DFT results

Crystal; Space group; Method; Reflectance at 450 nm [%]; Reflectance at 550 nm [%]; Reflectance at 633 nm [%]; Reflectance at 650 nm [%]
Ir₄Rh; No. 87; r²SCAN; 77; 75; 76; 76
Pd₅Hf; No. 12; r²SCAN; 57; 54; 55; 55
RuLaC₂; No. 38; r²SCAN; 41; 42; 45; 47
Al₅Ta; No. 182; r²SCAN; 58; 56; 56; 57
Cu3HfSe4; P-43m; r²SCAN; 23; 16; 16; 16
Pt₅CaP₂; No. 71; r²SCAN; 44; 46; 49; 48
Sn₂Rh₃Sr; No. 191; r²SCAN; 43; 58; 67; 66
Y4Rh3Cu; P4/mmm; r²SCAN; 38; 41; 52; 55